Simulation summary

PBEsol + Boltzmann transport with a constant relaxation time predicts that A15 Nb3Os [Pm-3n] (r2SCAN structure) (remark: the same calculation in r2SCAN missed its lab check on Hall coefficients for a constant mean free path) has an ordinary low-field Hall coefficient RH at 295 K (negative for electrons) of 0.069 ×10⁻¹⁰ m³/C.